Pt4La4Sr(1 0 0) surface (space group #87), 4.8-Å-thick slab by HSE → D(E) averaged from about 0.2 eV below to about 0.2 eV above E_F 0.630 states/eV per atom
ZrScS(1 0 0) surface (space group #129), 3.6-Å-thick slab by GGA-PBEsol → D(E) averaged from about 0.2 eV below to about 0.2 eV above E_F 1.028 states/eV per atom
AlPtCa (space group #129) by HSE → D(E) averaged from about 0.2 eV below to about 0.2 eV above E_F 0.407 states/eV per atom
LaCaSe2 (space group #141) by r²SCAN+SOC → D(E) averaged from about 0.2 eV below to about 0.2 eV above E_F 0.401 states/eV per atom
SnAu(1 0 0) surface (space group #62), 8.7-Å-thick slab by HISS → D(E) averaged from about 0.2 eV below to about 0.2 eV above E_F 0.403 states/eV per atom
In4IrLa(0 0 1) surface (space group #51), 7.4-Å-thick slab by GGA-PBEsol → D(E) averaged from about 0.2 eV below to about 0.2 eV above E_F 0.673 states/eV per atom
Ti3Pd7 (space group C2/m), (100) surface, 6.9 Å film by GGA-PBEsol → D(E) averaged from about 0.2 eV below to about 0.2 eV above E_F 0.902 states/eV per atom
Rh2FeHf3 (space group #123) by LDA → D(E) averaged from about 0.2 eV below to about 0.2 eV above E_F 0.798 states/eV per atom, degree of spin polarisation around E_F 10.88 %, max. atomic spin moment m_s 0.781 μB